When V5C2 [C2/c] is calculated with DFT-r2SCAN, the volume per atom is 10.6 A^3/atom.
When Cd2SnAs4 [Pnma] is calculated with DFT-HSE06, the theoretical minimum direct band gap is 0.76 eV.